Simulation summary

Task: estimate the DFT-LDA result for a slab cut parallel to the (100) plane of magnesium fluoride (about 9 Å thick, with Cl for the outermost F).
Answer: electron affinity 4.44 eV

Q: What does HSE give for cubic CsRb3Cl4 (cesium rubidium chloride) (space group No. 221) (remark: doubtful: it includes the strain energy of another functional's geometry)?
A: The ΔE_mix vs. Fm-3m CsCl and Fm-3m RbCl is 10.14 meV per atom.

Task: estimate the GGA-PBE result for rhombohedral Sc3Al2N5 (scandium aluminum nitride) (space group No. 166).
Answer: calculated largest eigenvalue gap in the neighborhood of the Fermi level 0.532 eV and calculated HOMO-LUMO energy gap ΔE_HL 0.532 eV

Q: What does r²SCAN give for the (010) face of monoclinic In3NPAs (space group No. 8) (6.1 Å film)?
A: The calculated minimum direct band gap is 1.132 eV.

Task: estimate the GGA-PBE result for hexagonal In3Sr intermetallic (space group No. 194) (remark: doubtful: it includes the strain energy of another functional's geometry).
Answer: enthalpy of formation -0.31 eV atom⁻¹

Q: What does r2SCAN+rVV10 give for cubic Sn7Si (tin silicide) (space group No. 215)?
A: The DOS within ~0.4 eV of E_F is 0.051 states/eV per atom.

Task: estimate the GGA-PBE result for the (11-20) face of trigonal IrCo2 intermetallic (space group No. 164) (6.6 Å film).
Answer: E_surf 2.42 J/m²

Task: estimate the r²SCAN result for the (010) face of orthorhombic WZrSi2 (tungsten zirconium silicide) (space group No. 26) (10.0 Å film).
Answer: E_vac − E_F 3.46 eV

Q: What does GLLB-SC give for a free-standing 2D crystal of monoclinic HfZrS4 (hafnium zirconium sulfide) (space group No. 12) (1 layer) (remark: doubtful)?
A: The m_e* is 0.54 m_0.

Task: estimate the r2SCAN+rVV10 result for a H-on-N substitution (next to 2 Nb and 4 Ti) in orthorhombic Ti2NbVN4 (titanium niobium vanadium nitride) (space group No. 47) (25% H).
Answer: DOS within ~0.4 eV of E_F 0.528 states/eV per atom

Q: What does GGA-PBEsol give for tetragonal MgCdO2 (magnesium cadmium oxide) (space group No. 123)?
A: The ΔE_mix vs. Fm-3m MgO and Fm-3m CdO is 137.7 meV per atom.

Q: What does DFT-LDA give for HfTi3 (space group P4/mmm) (remark: doubtful: it includes the strain energy of another functional's geometry)?
A: The enthalpy of formation is 0.12 eV atom⁻¹.